Simulation summary

TaW5Rh2 in P-4m2 | MACE-MPA-0 (machine-learned potential) | lowest optical-branch frequency at the BZ center (negative for an imaginary mode): 56.16 cm^-1
GeInMg₂Sr in I4mm | GGA-PBEsol | lowest optical-branch frequency at the BZ center (negative for an imaginary mode): 85.69 cm^-1 | phonon-induced electrical resistivity parallel to the basal plane at 300 K: 13.74 μΩ cm | phonon-limited resistivity along the c axis at 300 K: 32.27 μΩ cm | electron-phonon coupling constant λ: 0.242 | electronic mean free path ℓ at 300 K: 13.92 nm
GaGeZn₄ in Pmmm | GGA-PBEsol | lowest optical-branch frequency at the BZ center (negative for an imaginary mode): 44.66 cm^-1
RuTi₃ in Pm-3n | PET-OMAD-S (machine-learned potential) | lowest optical-branch frequency at the BZ center (negative for an imaginary mode): 139.5 cm^-1
Rb3CuI2 in Immm, on the lattice of Rb3AuI2 | PET-MAD-S 1.6 (machine-learned potential) | lowest optical-branch frequency at the BZ center (negative for an imaginary mode): 26.12 cm^-1
AsKLiRb in F-43m | PET-MAD-S 1.6 (machine-learned potential) | lowest optical-branch frequency at the BZ center (negative for an imaginary mode): -126.8 cm^-1
α′-Ag₃In | HISS | lowest optical-branch frequency at the BZ center (negative for an imaginary mode): 94.98 cm^-1
Ca4Sn2SeO7 in Pm | r²SCAN | lowest optical-branch frequency at the BZ center (negative for an imaginary mode): 79.05 cm^-1
Br₄CsH₂K in I422 | DFT-LDA | lowest optical-branch frequency at the BZ center (negative for an imaginary mode): 26.28 cm^-1
GaRuSr₂ in R3m | GGA-PBEsol | lowest optical-branch frequency at the BZ center (negative for an imaginary mode): 73.94 cm^-1
GePtS2Se2 in Imm2 | r²SCAN | lowest optical-branch frequency at the BZ center (negative for an imaginary mode): 83.45 cm^-1 | directionally averaged lattice thermal conductivity κL at 300 K: 9.888 W/m·K | Tr(κL)/3 at 300 K with zero isotopic mass variance: 10.09 W/m·K
In2Ga2PSb3 in P3m1 | GGA-PBEsol | lowest optical-branch frequency at the BZ center (negative for an imaginary mode): 28.84 cm^-1
AgCdY₄ in P4/mmm | GGA-PBEsol | lowest optical-branch frequency at the BZ center (negative for an imaginary mode): 60.41 cm^-1
F₆NaTa in Fm-3m | HSE | lowest optical-branch frequency at the BZ center (negative for an imaginary mode): 18.89 cm^-1
CdHg₂Te₅Zn₂ in Imm2 | r²SCAN | lowest optical-branch frequency at the BZ center (negative for an imaginary mode): 15.02 cm^-1 | directionally averaged lattice thermal conductivity κL at 300 K: 1.121 W/m·K | Tr(κL)/3 at 300 K with zero isotopic mass variance: 1.135 W/m·K
Hg₂S₂Se₃Zn₃ in R3m, with the lattice vectors of Cd₂Zn₃S₂Se₃ | r²SCAN | lowest optical-branch frequency at the BZ center (negative for an imaginary mode): 19.26 cm^-1